Rb–Lu pair (neutral atoms, isolated), collision: head-on, energy: CM frame, electronic state: lowest found / scalar-relativistic MP2 (remark: not checked against measurements) / apsis of the collision at 1 eV: 2.853 Å / apsis of the collision at 3 eV: 2.306 Å / apsis of the collision at 10 eV: 1.844 Å / apsis of the collision at 30 eV: 1.510 Å / apsis of the collision at 100 eV: 1.186 Å / apsis of the collision at 300 eV: 0.927 Å
methylated a-SiO2 slab modeling SiOCH, bearing 2.8 Si-CH3 groups and 1.4 OH groups per nm², reaction [C2H3O2]* + CoCp2 → C5H5* + [C2H3O2]Co(C5H5) (CoCp2 = bis(cyclopentadienyl)cobalt) at a full inhibitor layer of acetic acid (bound by AcOH + OH* → C2H3O2* + H2O; 0.7 per nm²), at a gas pressure of 10 Pa, in a 1.45 nm² simulation cell / transition-state theory on rev-vdW-DF2//r²SCAN+rVV10 (remark: not checked against measurements; a higher saddle may lie on the way; from a constrained structure, not a true saddle; its electronic state is in doubt; one patch of a glass that a learned potential made; the by-product is still bonded; the slab may have a lower form; with estimated vibrations) / log₁₀ of the net reaction rate per surface site (s⁻¹) at 150 °C, side reactions ignored: -29.3 / log₁₀ of the net reaction rate per surface site (s⁻¹) at 250 °C, side reactions ignored: -23.7 / log₁₀ of the net reaction rate per surface site (s⁻¹) at 350 °C, side reactions ignored: -19.9
bare TiN(100), reaction Ru(EtCp)2 → C14H17Ru* + H* (by C-H scission, on the surface's metal atoms; Ru(EtCp)2 = bis(ethylcyclopentadienyl)ruthenium) at a full inhibitor layer of butanethiol (bound by BuSH → C4H9S* + ½ H2; 5.6 per nm²), 1.78 nm² cell, gas at 10 Pa / transition-state theory on rev-vdW-DF2//r²SCAN+rVV10 (remark: not checked against measurements; from a constrained structure, not a true saddle; its electronic state is in doubt; the final products' energy is unknown; the inhibitors move aside, over an unknown barrier; the reference layer relaxed to a lower form; with estimated vibrations) / log₁₀ of the net reaction rate per surface site (s⁻¹) at 150 °C, side reactions ignored: -46.4 / log₁₀ of the net reaction rate per surface site (s⁻¹) at 250 °C, side reactions ignored: -37.7 / log₁₀ of the net reaction rate per surface site (s⁻¹) at 350 °C, side reactions ignored: -31.8
gas-phase dissociative ionization e⁻ + IrCp(cod) → IrCp + cod⁺ + 2 e⁻, cod: 1,5-cyclooctadiene / r²SCAN-D4//ωB97X-D3(BJ) (remark: not checked against measurements) / thermochemical onset at 0 K: 13.52 eV
sublimation reaction 1/2 Mn2(CO)10(s) = MnC5O5(g), molecular crystal, sp. gr. C2/c, Z(primitive) = 2 / r²SCAN-D4//rev-vdW-DF2 (remark: the same calculation in rev-vdW-DF2 missed its lab check on differences between like compounds) / static-lattice sublimation energy: 126.8 kJ/mol / heat of sublimation at 298 K: 120.3 kJ/mol
porous organosilicate glass (SiCOH) with two methyl groups to three Si (modelled as Si27C18O45H54), one CO2 molecule, at one cell's bottleneck, centred 2.25 Å from the nearest atom of the undisturbed glass, closest contact O to H 2.63 Å / PBE0-D3(BJ) on r²SCAN+rVV10 geometries (remark: not checked against measurements; the glass is a bond-switching model; the gas only turns or shifts at the saddle; the top is approximate, as no saddle converged) / energy barrier for permeation from the gas phase to the highest saddle point on the most favourable path through the glass: -0.19 eV / diffusion activation energy ED (maximum along the most favourable pathway through the glass, measured from the most stable site): 0.21 eV
amorphous In-Ga-Zn oxide (In:Ga:Zn = 1:3:6), O atom (bonded to 2 In and 1 Zn at 1.90 to 2.08 Å), defect-free, quenched sample 1 / HSE06 on r²SCAN geometries (remark: such values missed their lab check; a learned potential made the glass; the sign means little, as η is near 1) / electric quadrupole coupling constant C_Q of the O-17 nucleus: 4.86 MHz
amorphous In-Ga-Zn oxide (In:Ga:Zn = 3:2:1), In atom (bonded to 5 O; 2.85 Å from the defect) at an O vacancy holding one H (charge -1; as H on metal; the missing O was bonded to 3 In and 1 Ga; nearest metals Ga at 2.0 Å, In at 2.3 Å, In at 2.3 Å, In at 2.8 Å and Zn at 3.5 Å) / HSE06 on r²SCAN geometries (remark: such values missed their lab check, which had only other elements; a learned potential made the glass; it may ionize in a larger cell; metals trap two of the electrons, and in HSE06 such forms are almost never as stable as charge +1; includes a lasting rearrangement of the glass) / ¹¹⁵In quadrupolar coupling constant C_Q: 247 MHz
a regular Si-Si bond with added F near the interface of Si4O5N2 on Si(001), 1.0 Å into the Si from interface 1 / HISS (remark: one site in one model; not checked against measurements) / BE relative to gas-phase atomic F (EF − EV = 0 in Si, positive = favorable binding): 5.23 eV / E_bind (isolated F atom reference, EF = EV + Eg/2 of Si, > 0 if bound): 4.53 eV
RhCp(CO)2 adsorbed on Rh(111) / optB88-vdW//rev-vdW-DF2 (remark: the same calculation in rev-vdW-DF2 missed its lab check on binding energies) / Gibbs free energy change on adsorption (harmonic) at 200 °C and 10 Pa: -1.78 eV / Gibbs free energy change on adsorption (harmonic) at 300 °C and 10 Pa: -1.49 eV / Gibbs free energy change on adsorption (harmonic) at 400 °C and 10 Pa: -1.21 eV
InGaZnO4 with an amorphous structure, 24 Ga atoms, no defects, quench #2 / r2SCAN (remark: such values missed their lab check; a learned potential made the glass) / mean absolute C_Q(⁷¹Ga) (all sites): 17.9 MHz / mean absolute value of C_Q (eQV_zz/h) for ⁷¹Ga in the 17 GaO4 units: 18.1 MHz / mean absolute value of C_Q (eQV_zz/h) for ⁷¹Ga in the 7 GaO5 units: 17.4 MHz
HfO2 in Pca21, Si on Hf's site next to a vacancy of O, in its lowest form at each charge / DD-r²SCAN (remark: the supercell may bias an open shell's anisotropy; not checked against measurements) / linear strain dependence of the formation energy under in-plane biaxial tension on (001), defect charge +1, Fermi level pinned at the valence band edge: 101 meV/% / strain derivative of the defect formation energy under uniaxial tension along [100], charge state +1, Fermi level at the VBM: -33 meV/%
pristine MgO (100) facet, surface Mg atom (bonded to 4 O, and to F and C of the adsorbate; 0.1 Å above the adsorbate-free surface's top heavy atom) beside reacted CF2 (split into CO (with O from the slab, on Mg) and 2 × F (on Mg)), adsorbed at an areal density of 0.71/nm² / HSE06 ΔSCF on r²SCAN+rVV10 geometries (remark: its lab check passed, but had no case like this; other products may be lower) / Mg 2p3/2 BE shift from the substrate signal: 1.05 eV
3C-SiC in F-43m, W on Si's site / DD-RSH-CAM (remark: spin-orbit coupling matters here, and is left out; less sure for a partly filled d or f shell) / (+2/+1) defect level above the top of the valence band: 1.21 eV / (+2/+1) defect level below the bottom of the conduction band: 1.23 eV / (+1/0) defect level above the top of the valence band: 1.84 eV / (+1/0) defect level below the bottom of the conduction band: 0.61 eV; vs measured: SiC (4H, P63mc): defect level below the conduction band 1.45 eV (for W, deep donor (+/0), approximate optical photoionization threshold, photo-induced absorption threshold)
Σ13 (320)[001] symmetric tilt grain boundary in diamond-cubic Si / r2SCAN (remark: from thin grains and few k-points, so it can be tenths of an eV off) / calculated band gap Eg: 0.79 eV
Mo(110) slab with a p(2×1) array of O adatoms in threefold-coordinated hollows (½ monolayer), surface Mo atom (bonded to 2 O and 10 Mo, and to F of the adsorbate; 1.1 Å below the adsorbate-free surface's top heavy atom; one of 2 alike) beside reacted F2 (split into 2 × F (on Mo)), adsorbed at an areal density of 0.89/nm² / r²SCAN on r²SCAN+rVV10 geometries (remark: other products may be lower) / initial-state Bader charge of Mo (no core hole): 0.77 e / final-state Bader charge of Mo, including the core-hole charge: 0.31 e
clean copper (111) surface, reaction [CH3O3S]* + HfCl4 → Cl* + [CH3O3S]HfCl3* at a full inhibitor layer of methanesulfonic acid (bound by MeSO3H → CH3SO3* + ½ H2; 5.4 per nm²), at a gas pressure of 10 Pa, in a 1.48 nm² simulation cell / transition-state theory on r²SCAN+rVV10 (remark: not checked against measurements; the reference layer relaxed to a lower form; with estimated vibrations) / log₁₀ of the net reaction rate per surface site (s⁻¹) at 150 °C, side reactions ignored: -1.4 / log₁₀ of the net reaction rate per surface site (s⁻¹) at 250 °C, side reactions ignored: -0.9 / log₁₀ of the net reaction rate per surface site (s⁻¹) at 350 °C, side reactions ignored: -0.6
amorphous HfOF2, reaction Hf* + 4 F* + 2 HCl(g) → Hf vacancy + HfF2Cl2(g) + 2 HF(g) at a top Hf atom (originally bonded to 6 F), 1.39 nm² cell / HSE06-D3(BJ)//r²SCAN+rVV10 (remark: r2SCAN+rVV10 missed its lab check on which materials etch; one site of one small amorphous model) / ΔE_overall per atom removed: 2.79 eV
polar o-phase HfO2 with Zr replacing 50% of the cations plane by plane, in adjacent cation planes normal to its a axis, cell and ions relaxed to zero stress, Hf16Zr16O64 cell, single-domain state, 1 along the long axis, 3 along P measured from the fluorite phase / HSE06 (remark: not checked against measurements) / piezoelectric strain constant d33: -1.7 pm/V / piezoelectric strain constant d31: -4.0 pm/V / piezoelectric strain constant d32: -2.0 pm/V / piezoelectric strain constant d15: -3.5 pm/V / piezoelectric strain constant d24: 6.2 pm/V / effective piezoelectric coefficient d33,f of a clamped film along c: -3.33 pm/V
the aqueous reaction H3PO4 + Si(OH)3(OSiF2(OSi(OH)3)) → SiF2(OSi(OH)3)(OP(O)(OH)2) + Si(OH)4, undissociated molecules at 1 mol/L in pure water, no explicit solvent / ωB97M-V/SMD//B3LYP-D4 (remark: checked against only a few measurements) / Gibbs free energy of reaction at 25 °C: 15.6 kJ/mol / electronic energy change of the reaction: 21.2 kJ/mol
Pca21-phase HfO2 with Ta on 12.5% and vacancies on 3.12% of the cation sites, the vacancies compensating the dopant charge, at zero stress, single quasirandom Hf27Ta4O64 supercell without domain walls, tensor axes: 1 long axis, 3 along P (P = 0 in fluorite) / LDA (remark: not checked against measurements) / piezoelectric constant e33: -1.66 C/m² / piezoelectric constant e31: -1.49 C/m² / piezoelectric constant e32: -1.66 C/m² / piezoelectric constant e15: -0.11 C/m² / piezoelectric constant e24: 0.57 C/m²
a-Si3N4 with 4.3 NH2/nm² and 4.3 NH/nm², reaction N-H* + Hf(NMe2)4 → N-Hf(NMe2)3* + HNMe2 (Hf(NMe2)4 = tetrakis(dimethylamido)hafnium) at a full inhibitor layer of trichloro(propyl)silane (bound by Si(nPr)Cl3 + H* → SiC3H7Cl2* + HCl; 2.6 per nm²), lateral cell area: 1.16 nm² / rev-vdW-DF2//r²SCAN+rVV10 (remark: not checked against measurements; its edge-sharing tetrahedra may be unusually reactive; one patch of a glass that a learned potential made; the separated products may be too high; the slab has a lower form) / reaction energy including product desorption, relative to the separated reactants: 0.30 eV
B(SiH3) + SiH3 dissociation channel of the isolated B(SiH3)2 molecule / B2GP-PLYP-D3(BJ)//ωB97X-D3(BJ) (remark: not checked against measurements; a structure keeps a stray imaginary mode) / 0 K bond dissociation energy: 3.37 eV
first intermediate in the aqueous cleavage of the Si-N bond of Si(NH2)3-NH2 (a cluster model of silicon nitride) by H3PO4 with H3O⁺, 3 further explicit waters, etchant at 1 mol/L, its parts already together, associative path; at this point: adduct / B3LYP-D4/C-PCM / length of the Si–N bond to the leaving group: 1.941 Å / d(Si–O) of the new bond: 1.844 Å / angle of the new bond relative to the bond to the leaving group: 177 °